DFT results

Formula & Space group & Case & Method & Remark & Result \\
\hline
Ir2ZnSi & P4/mmm & - & HSE06 & - & heat of formation -0.61 eV/atom \\
hexagonal TiSeTe & P6$_{3}$mc, No. 186 & - & LDA & - & volume 23.7 Å^3/atom \\
trigonal Ta$_{2}$WMoC$_{4}$ & P3m1, No. 156 & - & r2SCAN & - & heat of formation -0.19 eV/atom \\
tetragonal TiRu$_{2}$Ge & P4/mmm, No. 123 & - & MS2 & - & volume 13.7 Å^3/atom \\
SnPb4SeTe4 & C2/m & +2% uniaxial strain along [001] & r2SCAN & - & E$_{strain}$ 1.760 meV per atom; longitudinal stress in uniaxial tension (+) or compression (−) 0.866 GPa \\
Li2CaMgBr5Cl & P1 & - & r2SCAN & - & total (electronic + ionic) dielectric constant 9.0 \\
trigonal ZnHfN$_{2}$ & P3m1, No. 156 & uniaxial strain ∥ [0001]: +1.5% & rev-vdW-DF2 & - & volume 12.2 Å^3/atom \\
BaNaMg2In2 & P-3m1 & on the lattice of BaCaMg2In2 & r2SCAN & - & electron-phonon resistivity at 300 K 46.2 μΩ-cm \\
tetragonal BaAgGaGe$_{2}$ & I$\bar{4}$m2, No. 119 & - & HSE06 & - & D(E) averaged from about 0.2 eV below to about 0.2 eV above E$_{F}$ 0.245 states/eV per atom \\
trigonal PbHg$_{2}$ZnTe$_{4}$ & P3m1, No. 156 & - & r2SCAN+SOC & - & heat of formation -0.27 eV/atom \\
orthorhombic RbNbTe$_{3}$ & Cmc2$_{1}$, No. 36 & - & PBEsol & - & volume 32.8 Å^3/atom \\
rhombohedral Ti$_{3}$Te$_{2}$Se & R32, No. 155 & - & optB88-vdW & without LO-TO splitting & ω$_{max}$(Γ) 274 1/cm \\
orthorhombic TiRh$_{5}$ & Cmmm, No. 65 & - & HSE06 & - & bulk modulus 268 GPa \\
tetragonal Al$_{2}$SiS & I$\bar{4}$2d, No. 122 & uniaxial strain ∥ [100]: +2% & r2SCAN & - & min. optical phonon freq. at Γ (imag. as negative) 129.0 1/cm; average lattice thermal conductivity at 300 K 22.83 W/m·K; κ$_{L}$ (⊥ c, 300 K) 23.04 W/m·K; c-axis κ$_{lat}$ at 300 K 22.41 W/m·K; isotopically pure lattice thermal conductivity κ$_{pure}$ at 300 K, averaged over x, y and z 22.98 W/m·K \\
tetragonal PbSe$_{2}$ & I4/mcm, No. 140 & at 1 GPa & MACE-MPA-0 (machine-learned potential) & - & volume 26.8 Å^3/atom \\
monoclinic Mg$_{2}$Sn$_{2}$P$_{3}$As & C2, No. 5 & ε$_{biax}$ = +2.25% in the (001) plane, all other strains zero & HSE06 & - & computed E$_{g}$^dir 1.625 eV; E$_{strain}$ 10.88 meV per atom; average in-plane normal stress (+ tensile, − compressive) 2.896 GPa \\
orthorhombic Sr$_{2}$CuRuFe$_{2}$Si$_{4}$ & C222, No. 21 & - & HSE06 & - & net magnetic moment μ 0.62 μ_B/atom \\
rhombohedral NaTlS$_{2}$ & R3m, No. 160 & - & r2SCAN & - & computed energy band gap 1.12 eV \\
monoclinic CaC$_{2}$N$_{2}$Se$_{2}$ & C2/c, No. 15 & uniaxial strain ∥ [010]: +2.4% & HSE06 & - & unit-cell parameter a 10.21 Å; unit-cell parameter b 6.703 Å; cell parameter along the c axis 7.942 Å; ρ 3.058 g cm⁻³; average nearest-neighbor distance 1.545 Å; shortest N–neighbor distance in the first coordination shell 1.171 Å \\
hexagonal SrCaNCl & P6$_{3}$mc, No. 186 & - & r2SCAN+D4 & - & computed energy band gap 2.56 eV \\
rhombohedral Li$_{4}$RaSb$_{2}$ & R$\bar{3}$m, No. 166 & biaxially strained by -0.5% in the (0001) plane & HSEsol & - & computed E$_{g}$^dir 1.464 eV; E$_{strain}$ 0.305 meV per atom; average in-plane normal stress (+ tensile, − compressive) -0.409 GPa \\
La2CoRh2Ni & C2/m & - & MACE-MPA-0 (machine-learned potential) & without LO-TO splitting & ω$_{max}$(Γ) 208 1/cm \\
Ba2Al3GaSe8 & Pm & - & r2SCAN & - & total (electronic + ionic) dielectric constant 8.4 \\
trigonal AuCuCoSn & P3m1, No. 156 & - & PBEsol & - & min. optical phonon freq. at Γ (imag. as negative) 103.5 1/cm; ρ$_{ph}$(300 K) in the ab plane 23.15 μΩ-cm; ρ$_{ph}$(300 K) along c 35.54 μΩ-cm; dimensionless electron–phonon coupling λ$_{el}$-ph 0.325; electron mean free path at 300 K 5.181 nm \\